Calculated properties

According to LDA, InMn in P6/mmm has an electronic density of states near the Fermi level (within about 0.2 eV) of 1.007 states/eV per atom, a largest local spin magnetic moment μ_spin of 0.000 μ_B and a spin polarization ratio near the Fermi energy of -61.73 %.